Computed values

With r²SCAN, we obtain for the (311) Ag3Te surface (space group #221) (7.7 Å film) a surface formation energy of 0.2 J/m^2.

With HSE06, we obtain for the (110) alpha-dicobalt silicide surface (8.8 Å film) a net spin moment of 0.9 μ_B/atom.

Calculations on a neutral As vacancy (3-fold site) in arsenic selenide (As2Se3) (space group #12) (30-atom cell) with PBEsol+D3(BJ) (remark: doubtful: the cell's symmetry or starting geometry may have kept it from a lower structure) yield a calculated maximum gap around the Fermi energy of 0.651 eV and a calculated E_LUMO − E_HOMO of 0.000 eV. In experiments on undoped As2Se3 (amorphous), the optical gap is 1.8 eV (approximate).

Calculations on the (110) surface of Rh2NiAl (space group Fm-3m) (6.2 Å film) with PBEsol yield a net spin moment of 0.3 μ_B/atom.

Calculations on Ga at a substitutional site (site 6 of 9) in silicon (Si) (space group #11) (1 in 36) with AM05 (remark: doubtful: it includes the strain energy of another functional's geometry) yield a substitution energy E_sub of 0.7 eV.

With r²SCAN, we obtain for the (10-10) As3Ga4In2Sb3 surface (space group #157) (19.1 Å film) an electron affinity (EA) of 4.1 eV.

Calculations on the (100) ordered Mg0.2Cd0.8O surface (space group #82) (11.8 Å film) with HSE06 (remark: doubtful: it includes the strain energy of another functional's geometry) yield a surface formation energy of 1.6 J/m^2.

With PBEsol, we obtain for the (11-20) MoNi2Si3 surface (space group #160) (7.5 Å film) a surface formation energy of 2.0 J/m^2.

Calculations on a 2D slab of Br4NbOTl (space group #5) (1 layer) with rVV10 yield an electron affinity (EA) of 5.6 eV.

Calculations on a neutral Ga vacancy (site 3 of 3) in Ga4N3P (space group #31) (32-atom cell) with HSE06 yield a calculated maximum gap around the Fermi energy of 1.039 eV, a calculated E_LUMO − E_HOMO of 0.874 eV, a total spin magnetic moment of the cell of 3 Bohr magnetons and a maximum atom-resolved spin moment of 0.632 Bohr magnetons.

Calculations on As5P (space group #39) with LDA yield a bulk elastic modulus of 44 GPa.

With PBEsol, we obtain for neutral Ti on the Zr site in ordered Hf0.25Zr0.5Ti0.25O2 (space group #12) (36-atom cell, from the pure elements) an E_f of 1.0 eV.

Calculations on the (10-10) Ge2Hf3SiTi3 surface (space group #189) (18.1 Å film) with PBEsol yield a surface formation energy of 2.4 J/m^2.

Calculations on Ag on the Cu site in copper aluminate spinel (1 in 4) with optB88-vdW yield an average DOS within approximately ±0.4 eV of the Fermi level of 0.590 states/eV per atom, a spin polarisation near the Fermi level of -26.23 %, a total spin magnetic moment of the cell of 1.713 Bohr magnetons and a maximum atom-resolved spin moment of 0.543 Bohr magnetons.

With r²SCAN, we obtain for neutral Ba on the In site in BaInO3 (space group #221) (35-atom cell) an average outward movement of the atoms coordinating the defect site of 0.018 angstrom and a maximum host-atom displacement Δr_max of 0.094 angstrom.

With r²SCAN, we obtain for W substituting for V in VNi2Ga (space group I4/mmm) (1 in 8) (remark: doubtful: it relaxed to a cell whose proportions differ from the given one's by over 8%) a substitution energy E_sub of 1.1 eV.

Calculations on the (10-10) surface of LaPdSn (space group P-62m) (6.6 Å film) with HSE06 (remark: doubtful) yield an average DOS within approximately ±0.2 eV of the Fermi level of 0.558 states/eV per atom.

With PBEsol+DMFT, we obtain for MgO4Ru (space group #14) a largest screened d-shell local moment in the paramagnetic phase of 0.875 Bohr magnetons and a maximum instantaneous local moment of a d shell of 1.844 Bohr magnetons.

With sX-LDA, we obtain for a (110) slab of ytterbium(II) bromide (YbBr2) (space group #58) (9.3 Å film) (remark: 4f levels left out) a calculated lowest direct band-gap energy E_dir of 4.935 eV.

With HSE06, we obtain for the (11-20) AgAu2GaSc4 surface (space group #166) (9.5 Å film) an average DOS within approximately ±0.2 eV of the Fermi level of 0.553 states/eV per atom.

Calculations on K2Na2O4Th (space group #12) with MACE-MPA-0 (machine-learned potential) yield a G_VRH of 21.90 GPa, a modulus of elasticity (Hill average) of 55.47 GPa, a ν (Hill average) of 0.267, a longitudinal wave velocity of the polycrystalline aggregate of 4.131 km s⁻¹, a shear sound speed (polycrystalline) of 2.331 km s⁻¹ and an elastic-constant Debye temperature TD of 288.1 K.

With HSE12s, we obtain for a 2D slab of I6Li2Te (space group #148) (1 layer) a calculated lowest direct band-gap energy E_dir of 2.838 eV and a hole effective mass mh* harmonically averaged over directions of 1.445 m_e.

Calculations on a 2D slab of ordered Hf0.5Zr0.25Ti0.25Te2 (space group #12) (1 layer) with r2SCAN+rVV10 yield a calculated band-gap energy of 0.0 eV.

Calculations on CuSeTeTi6 (space group #174) with SG4 yield an enthalpy of formation of -0.5 eV/atom.

With rev-vdW-DF2, we obtain for the (110) RuTaZr surface (space group #107) (11.3 Å film) an E_vac − EF of 4.2 eV.

With PBEsol, we obtain for Ge on the Al site in AlFe2Mn (space group #139) (1 in 8) an a of 3.955 angstrom, a c-axis lattice parameter of 5.613 angstrom, an average distance from the impurity site to the 8 nearest atoms of 2.407 angstrom and a relative change in volume per atom of 0.191 %.

Calculations on the (110) surface of Sc2InAlN4 (space group P4/mmm) (8.9 Å film) with HSE12 yield an ionization energy of 4.6 eV.

Calculations on the (010) NiPt3RhW surface (space group #63) (14.0 Å film) with r²SCAN yield a surface formation energy of 1.5 J/m^2.

With LDA, we obtain for Ru on the Se site (site 2 of 2) in 3R-gallium(II) selenide (1 in 14) (remark: doubtful: the moment doesn't fit the electron count, so bands are partly filled on this k-mesh) a total spin magnetic moment of the cell of 1.574 Bohr magnetons and a maximum atom-resolved spin moment of 1.218 Bohr magnetons.

Calculations on Ni3RhSe8 (space group #164) with HSE06 yield a calculated band-gap energy of 0.0 eV.

Calculations on P on the C site in CCoLa2Mg (space group #123) (1 in 6) with vdW-DF3-opt2 (remark: doubtful: it includes the strain energy of another functional's geometry) yield a substitution energy E_sub of -1.4 eV.

With PBEsol, we obtain for BrNaO2S (space group #11) a calculated band-gap energy of 1.7 eV.